Computed values

* niobium arsenide in I4_1md, freestanding (001) thin film (t = 1.18 nm), non-symmetric slab, 8 layers of atoms, niobium-terminated upper face decorated with ordered nitrogen adatoms at an areal density of 8.3 nm⁻²: RPBE on rescaled r2SCAN geometries (remark: not checked against measurements) nitrogen adsorption energy ΔE_ads per adatom (referenced to ½ N2, negative if favorable, without zero-point correction) -0.43 eV
* iridium in Fm-3m, freestanding (110) thin film (t = 0.68 nm), 5-atomic-layer slab, ordered N adsorption on the top side at a coverage of 9.5 × 10¹⁴ atoms/cm²: RPBE on rescaled r2SCAN geometries (remark: not checked against measurements) nitrogen adsorption energy ΔE_ads per adatom (referenced to ½ N2, negative if favorable, without zero-point correction) 0.91 eV
* aluminum in Fm-3m, freestanding (111) thin film (t = 1.15 nm), 5-atomic-layer slab, ordered N adsorption on the top side at a coverage of 7.3 × 10¹⁴ atoms/cm²: RPBE on rescaled r2SCAN geometries (remark: not checked against measurements) nitrogen adsorption energy ΔE_ads per adatom (referenced to ½ N2, negative if favorable, without zero-point correction) -0.92 eV
* ruthenium aluminide in Pm-3m, freestanding (111) thin film (t = 0.78 nm), 9 atomic layers thick, Al-terminated top and bottom, top side covered with 6.5 ordered N adatoms per nm²: PBEsol on rescaled r2SCAN geometries (remark: not checked against measurements) nitrogen adsorption energy ΔE_ads per adatom (referenced to ½ N2, negative if favorable, without zero-point correction) -0.14 eV
* cobalt disilicide in Fm-3m, freestanding (111) thin film (t = 0.61 nm), slab of 6 atomic layers cleaved to leave Si 0.77 Å above the underlying Co plane on each face, upper face carrying an ordered array of 8.2 N adatoms per nm²: r2SCAN (remark: not checked against measurements; the adsorbed layer is unstable against desorbing as molecules) nitrogen adsorption energy ΔE_ads per adatom (referenced to ½ N2, negative if favorable, without zero-point correction) 1.35 eV
* copper in Fm-3m, freestanding (100) thin film (t = 0.72 nm), 4-atomic-layer slab, ordered N adsorption on the top side at a coverage of 7.8 × 10¹⁴ atoms/cm²: r2SCAN (remark: not checked against measurements; the adsorbed layer is unstable against desorbing as molecules) nitrogen adsorption energy ΔE_ads per adatom (referenced to ½ N2, negative if favorable, without zero-point correction) 0.07 eV
* rhodium in Fm-3m, freestanding (110) thin film (t = 0.67 nm), 5-atomic-layer slab, ordered N adsorption on the top side at a coverage of 9.8 × 10¹⁴ atoms/cm²: RPBE on rescaled r2SCAN geometries (remark: not checked against measurements) nitrogen adsorption energy ΔE_ads per adatom (referenced to ½ N2, negative if favorable, without zero-point correction) 0.30 eV
* molybdenum disilicide in I4/mmm, freestanding (110) thin film (t = 1.81 nm), 8-atomic-layer slab, ordered N adsorption on the top side at a coverage of 5.6 × 10¹⁴ atoms/cm²: r2SCAN (remark: not checked against measurements) nitrogen adsorption energy ΔE_ads per adatom (referenced to ½ N2, negative if favorable, without zero-point correction) -0.62 eV
* ruthenium in P6_3/mmc, freestanding (0001) thin film (t = 0.64 nm), 3-atomic-layer slab, ordered N adsorption on the top side at a coverage of 7.9 × 10¹⁴ atoms/cm²: RPBE on rescaled r2SCAN geometries (remark: not checked against measurements) nitrogen adsorption energy ΔE_ads per adatom (referenced to ½ N2, negative if favorable, without zero-point correction) -0.07 eV
* nickel monosilicide in Pnma, freestanding (010) thin film (t = 1.17 nm), 7-atomic-layer slab, ordered N adsorption on the top side at a coverage of 3.5 × 10¹⁴ atoms/cm²: PBEsol on rescaled r2SCAN geometries (remark: not checked against measurements) nitrogen adsorption energy ΔE_ads per adatom (referenced to ½ N2, negative if favorable, without zero-point correction) -1.16 eV
* rhodium aluminide in Pm-3m, freestanding (110) thin film (t = 0.63 nm), 3-atomic-layer slab, ordered N adsorption on the top side at a coverage of 8 × 10¹⁴ atoms/cm²: r2SCAN (remark: not checked against measurements; magnetic here, unlike the bulk, perhaps spuriously; the adsorbed layer is unstable against desorbing as molecules) nitrogen adsorption energy ΔE_ads per adatom (referenced to ½ N2, negative if favorable, without zero-point correction) 0.69 eV